Calculated properties

DFT (r2SCAN) run on RbCdAuS2 (100) [Pcca, orthorhombic] finished: valence band maximum below the vacuum level = 2.9 eV
DFT (r2SCAN) run on Tl2Cu2Hf3Se8 (20-1) [C2/m, monoclinic] finished: valence band maximum below the vacuum level = 4.3 eV
r2SCAN+U+rVV10 run on USb2O6 (001) [C2/m, monoclinic] finished: valence band maximum below the vacuum level = 6.0 eV
DFT (r2SCAN) run on silicon triboride (SiB3) [Imma, orthorhombic], (110) slab finished: valence band maximum below the vacuum level = 5.0 eV